DFT results

With DFT-HSE06, we obtain for MoFr2OCl5 (I4mm, No. 107) a maximum site-projected spin moment of 0.484 Bohr magnetons. With DD-RSH-CAM, we obtain for MnAl2S2Se2 (P1) a maximum site-projected spin moment of 4.623 Bohr magnetons. Calculations on Mg2Mn2S3Te (Pm) with DFT (LDA) yield a maximum site-projected spin moment of 3.398 Bohr magnetons. With DFT (LDA), we obtain for Mn2OSe (I-42d, No. 122) (remark: not the ground state) a maximum site-projected spin moment of 4.781 Bohr magnetons. With DFT-HSE06, we obtain for Pb2VI6 (C2/m, No. 12) (on the lattice of VSn2I6) a maximum site-projected spin moment of 2.828 Bohr magnetons. With MS0, we obtain for OsKF6 (R-3, No. 148) a maximum site-projected spin moment of 2.261 Bohr magnetons. Calculations on ULi3O4 (I4/mmm, No. 139) with PBEsol+SOC yield a maximum site-projected spin moment of 0.889 Bohr magnetons and a maximum absolute site-resolved orbital moment m_orb of 1.174 Bohr magnetons. With TASK, we obtain for IrCs4O4 (C2/m, No. 12) a maximum site-projected spin moment of 1.740 Bohr magnetons. Calculations on RuNaF6 (R-3, No. 148) (+0.5% biaxial strain in the (0001) plane) with r²SCAN+rVV10 yield a maximum site-projected spin moment of 2.188 Bohr magnetons. Calculations on FeSc2KO6 (R-3, No. 148) (on the lattice of KLa2FeO6) with DFT-PBEsol yield a maximum site-projected spin moment of 2.164 Bohr magnetons. Calculations on Ag4Y6CeLa (I4/mmm, No. 139) with DFT (LDA) yield a maximum site-projected spin moment of 0.000 Bohr magnetons. Calculations on NiCu2SiO4 (P2/m, No. 10) (+0.8% uniaxial strain along [001]) with DFT-PBEsol yield a maximum site-projected spin moment of 1.511 Bohr magnetons, an E(ε) − E(0) of 0.549 meV per atom and a uniaxial stress (tension positive) of 2.232 GPa. With optB86b-vdW+U, we obtain for InCrCu2O4 (C2/m, No. 12) (remark: not the ground state) a maximum site-projected spin moment of 2.937 Bohr magnetons. Calculations on NaErSe2 (R-3m) with HSE12s yield a maximum site-projected spin moment of 3.018 Bohr magnetons. With DFT-PBEsol, we obtain for perovskite VRbF3 a maximum site-projected spin moment of 2.323 Bohr magnetons. Calculations on OsCsF6 (R-3m, No. 166) (+2.4% shear strain between [1-100] and [11-20]) with PBEsol+SOC yield a maximum site-projected spin moment of 2.024 Bohr magnetons and a maximum absolute site-resolved orbital moment m_orb of 0.146 Bohr magnetons.